According to r2SCAN with spin–orbit coupling, CdAl4As4S (No. 160) has a number density of carriers of each sign without doping at 900 K of 6.8e+14 cm^-3. According to DFT (r2SCAN), CaCl2-type PtO2 (evaluated at temperature T = 600 K) has a cutoff frequency for 50% of the phonon heat transport in 100 nm grains of 149 cm-1 and a cutoff frequency for 90% of the phonon heat transport in 100 nm grains of 241 cm-1.